gas-phase dissociative ionization e⁻ + SiPh(OMe)2 → Si(OMe)2⁺ + Ph + 2 e⁻
functional: ωB97M-V//ωB97X-D3(BJ)
remark: not checked against measurements
minimum energy thermochemically required for the reaction at 0 K: 10.59 eV

BOC(CH3)(CHC(CH3)(O)) adsorbed on Ru(0001)
functional: rev-vdW-DF2
remark: some starts fell apart, so it may be short-lived
nearest-neighbour B_ads–Ru_surf distance: 2.12 angstrom
nearest-neighbour C_ads–Ru_surf distance: 2.15 angstrom
nearest-neighbour O_ads–Ru_surf distance: 2.04 angstrom
B–O bond length in the adsorbate: 1.36 angstrom
d_max(O-C) within the adsorbate: 1.49 angstrom
longest C-C bond length in the adsorbate: 1.51 angstrom

amorphous Ga-Zn oxide (Ga:Zn = 1:2), Zn atom (bonded to 5 O and 1 H; to 5 O without the defect; 1.80 Å from the defect) at interstitial H (charge -1; as H on metal; nearest metals Ga at 1.6 Å, Zn at 1.8 Å, Zn at 2.8 Å, Ga at 2.9 Å and Ga at 2.9 Å)
functional: LAK on r²SCAN geometries
remark: such values missed their lab check; a learned potential made the glass; usually not the lowest form at this charge
zinc-67 quadrupolar coupling C_Q: -7.4 MHz

amorphous InGaZnO_x (In/Ga/Zn molar ratio 5/1/6), Zn atom (bonded to 4 O; 3.18 Å from the defect) at interstitial H (charge -1; as a hydroxyl; nearest metals In at 2.5 Å, In at 2.6 Å, Zn at 2.6 Å, Zn at 2.7 Å and In at 2.9 Å)
functional: HSE06 on r²SCAN geometries
remark: such values missed their lab check; a learned potential made the glass; it may ionize in a larger cell; metals trap two of the electrons, and in HSE06 such forms are almost never as stable as charge +1; includes a lasting rearrangement of the glass; the sign means little, as η is near 1
zinc-67 quadrupolar coupling C_Q: -28.5 MHz